First-principles data

monoclinic HfO2, C_O–Mg_Hf complex, charge -1, spin 1/2, on the O site with 3 Hf at a mean 2.08 Å, about C1 symmetry, nucleus: Hf with 6 O at 1.98 to 2.32 Å and 1 C at 2.47 Å, 2.47 Å from the atom with the most spin by r²SCAN on HSE06 geometries (remark: this charge is never the stable one; the isotropic part lacks core polarization) => Hf-177 isotropic HFCC 53.6 MHz, ¹⁷⁷Hf dipolar HFC A_dip (A∥ = A_iso + 2A_dip) 4.33 MHz
HfSiO4 [I41/amd], Ti on Hf's site, charge +1, spin 1/2, about C1 symmetry, nucleus: Hf with 8 O at 2.06 to 2.32 Å, 2.13 Å from the atom with the most spin by hybrid DFT (HSE06) (remark: the isotropic part lacks core polarization) => Hf-177 isotropic HFCC -18.2 MHz, ¹⁷⁷Hf dipolar HFC A_dip (A∥ = A_iso + 2A_dip) -0.63 MHz
HfZrO4 [Pc, monoclinic], point defect W_Hf, polar orthorhombic phase, Hf and Zr in alternate (001) planes, charge +1, spin 1/2, about C1 symmetry, nucleus: Hf with 7 O at 2.02 to 2.26 Å, 3.79 Å from the atom with the most spin by r²SCAN on HSE06 geometries (remark: hardly checked against measurements for such a metal; the isotropic part lacks core polarization) => Hf-177 isotropic HFCC 2.10 MHz, ¹⁷⁷Hf dipolar HFC A_dip (A∥ = A_iso + 2A_dip) 0.26 MHz